IrAl2O6 (P42/mnm) was studied in hybrid DFT (HSE06), where its N(E) within ~0.4 eV of E_F equals 0.218 states/eV per atom.